crystal  symmetry  system  functional  remark  result
monoclinic ZrO2  P21/c  vacancy of O next to a vacancy of O, charge 0, on the O site with 4 Zr at 2.15 to 2.27 Å, atom: Zr with 5 O at 2.04 to 2.22 Å, 2.2 Å from the defect  r2SCAN ΔSCF  such values missed their lab check, which had only other elements  ΔEB(Zr 3d) relative to the perfect crystal -1.38 eV; initial-state component of the zirconium 3d XPS chemical shift, referenced to the defect-free host -0.60 eV; final-state contribution to the Zr 3d core-level shift relative to the perfect crystal -0.78 eV
elementary step NH2* + O* → NH* + OH* on Al/Rh-terminated RhAl(110)  -  -  optB88-vdW//rev-vdW-DF2  not checked against measurements  reaction energy at infinite separation of the adsorbed species 0.18 eV
a free-standing (111) film of 5 cation layers cut from non-polar orthorhombic (Pbcn) HfO2  -  indexed on a 4.9 × 5.7 × 5.2 Å cell, at -3% biaxial strain, bare  r2SCAN+rVV10  not checked against measurements; the film left that phase as it relaxed, and what it became depends on the search  mean bond distance from surface O to its 2 nearest-neighbor cations 2.00 angstrom; average Bader charge of 2-fold coordinated surface O -1.27 e; mean bond distance from surface O to its 3 nearest-neighbor cations 2.14 angstrom; average Bader charge of 3-fold coordinated surface O -1.34 e; mean bond distance from surface O to its 4 nearest-neighbor cations 2.21 angstrom; average Bader charge of 4-fold coordinated surface O -1.34 e
NF3 on mono-Cl-terminated Si(100)-(2×1), both dimer atoms carrying one Cl each  -  undissociated, 0.85 molecules/nm²  HSE06-D3//r2SCAN+rVV10  not checked against measurements; at best metastable, as a reacted form is lower in r2SCAN+rVV10  energy of adsorption, negative when adsorption is favorable -0.11 eV
otherwise clean GaN(10-10) surface  -  reaction Ga(CH3)2* → GaCH3* + CH3* (decomposition of an adsorbed fragment; the group's CH3 moves to a surface Ga atom that is three or more bonds from its site, and its Ga atom bonds to a surface N atom that is two bonds from its site) at two bonded surface atoms (Ga-H and N-Ga(CH3)2), surface cell area 1.32 nm²  transition-state theory on rev-vdW-DF2//r2SCAN+rVV10  r2SCAN+rVV10 missed its lab check on barriers  log10 of the rate constant in s⁻¹ at 700 °C 10.9; log10 of the rate constant in s⁻¹ at 900 °C 11.1; log10 of the rate constant in s⁻¹ at 1100 °C 11.3
Σ73 (1 1 12)[1-10] symmetric tilt grain boundary in bcc Mo  -  -  DFT (r2SCAN)  this method missed its lab check; may depend on the cell's size  specific grain boundary energy 1.631 J/m^2; V_exc per unit area 0.15 angstrom
gas-phase dissociation InHMe2⁻ → InHMe⁻ + CH3  -  -  ωB97M-V//ωB97X-D3(BJ)  not checked against measurements  reaction energy for dissociation at 0 K 1.77 eV
heavily bismuth-doped 3C-SiC (F-43m, doping concentration 1.5×10²¹ cm⁻³, 3.12% C-site substitution)  -  periodically repeated neutral dopants, lattice constants fixed at the undoped r2SCAN values, no SOC  LAK on r2SCAN geometries  not checked against measurements; the valence band edge is ill-defined  calculated mean energy of the Bi p level in the gap (above the valence band edge) 0.33 eV; calculated bottom of the Bi p level in the gap (above the valence band edge) -0.08 eV; calculated top of the Bi p level in the gap (above the valence band edge) 0.64 eV; in-gap Bi p-level filling 100 %; share on Bi of the Bi p level in the gap 29 %
a-Si2N2O (NH2: 1.7 nm⁻², OH: 3.4 nm⁻², NH: 3.4 nm⁻²)  -  reaction O-[C3H9Si]* + MoO2Cl2 → O-MoOCl2(O[C3H9Si])* at a full inhibitor layer of (dimethylamino)trimethylsilane (bound by SiMe3(NMe2) + H* → SiC3H9* + C2H7N; 2.5 per nm²), A = 1.18 nm², P = 10 Pa  transition-state theory on HSE06-D3(BJ)//r2SCAN+rVV10  not checked against measurements; its edge-sharing tetrahedra may be unusually reactive; one patch of a glass that a learned potential made; the product can fall back, so it assumes a further step that takes 1 s; the slab has a lower form; with estimated vibrations  log10 of the site-normalised net rate (s⁻¹) at 250 °C, parallel reactions not considered -14.4; log10 of the site-normalised net rate (s⁻¹) at 400 °C, parallel reactions not considered -12.6; log10 of the site-normalised net rate (s⁻¹) at 550 °C, parallel reactions not considered -12.9
dissociative electron ionisation of isolated RhI4 to RhI3⁺ + I + 2e⁻ (cation rearranged)  -  -  r2SCAN-D4//ωB97X-D3(BJ)  not checked against measurements; a ground state's spin is unsure  thermochemical threshold at 0 K 10.65 eV
gaseous HfCpF2  -  name: (cyclopentadienyl)difluorohafnium  r2SCAN-D4//ωB97X-D3(BJ)  not checked against measurements  vertical IE 6.97 eV; adiabatic ionization energy 6.82 eV; vertical electron affinity EA_v 0.34 eV; electron affinity (adiabatic) 0.40 eV; vertical detachment energy of the anion 0.45 eV
Ge(100)-(2×1) with one OH and one H per dimer, all OH on the same side of the dimer row  -  reaction O-H* + Ti(OiPr)4 → O-Ti(OiPr)3* + iPrOH (first ligand exchange), surface cell area 1.28 nm²  rev-vdW-DF2//r2SCAN+rVV10  not checked against measurements  adsorption energy prior to reaction, negative for binding -1.14 eV; energy change on going from the separated reactants to the separated products -0.78 eV; E(separated products, best site found) − E(separated reactants) -0.83 eV; reaction energy from separated reactants to adsorbed products, before desorption -1.17 eV; product desorption energy 0.39 eV